DFT results

According to HSE06 ΔSCF on r2SCAN+rVV10 geometries, a surface Zn atom (bonded to 3 O, and to Cl of the adsorbate; 0.2 Å below the adsorbate-free surface's top heavy atom; one of 2 alike) beside reacted BCl3 (split into BCl2 (on O and Zn) and Cl (on Zn)) on unfunctionalized (10-10) face of ZnO in the wurtzite structure (surface coverage 0.75 nm⁻²) (remark: its lab check passed, but had no case like this; other products may be lower) has a ΔBE(Zn 2p3/2) vs. the substrate peak of 0.70 eV.